DFT results

We ran GGA-PBEsol on a neutral Al-on-Sb antisite (site 6 of 6) in InAlSb2 (P3m1) (36-atom cell) and found that its avg. 1NN radial relaxation around the defect (+ outward, − inward) is -0.130 angstrom and its largest displacement of a host atom is 0.233 angstrom.

When a neutral Ru vacancy in TiRuO4 (P-421m) (24-atom cell) is calculated with GGA-PBE, the avg. 1NN radial relaxation around the defect (+ outward, − inward) is 0.139 angstrom and the largest displacement of a host atom is 0.218 angstrom.